With r²SCAN, we obtain for Pd3 Pt3 Zn2 (Pmmm) a bulk modulus of 202 GPa.
Calculations on C12H14Cl2N2OS (P-1) with r²SCAN+rVV10 yield a bulk modulus of 11 GPa.
Calculations on Ga1 Mn1 V6 (Pm-3) with r²SCAN yield a bulk modulus of 167 GPa.
With r²SCAN, we obtain for Cd1 O3 Zn2 (Cc) a bulk modulus of 133 GPa.
Calculations on Ba3Rh(BO3)3 (R-3) with r²SCAN yield a bulk modulus of 96 GPa.
Calculations on Cr1 O3 (P21/c) with r²SCAN+rVV10 yield a bulk modulus of 12 GPa.
Calculations on Ir1 Ni4 V1 (C2/m) with r²SCAN yield a bulk modulus of 246 GPa.
Calculations on Mg1 S3 Si1 (P21/m) with r²SCAN+rVV10 yield a bulk modulus of 27 GPa.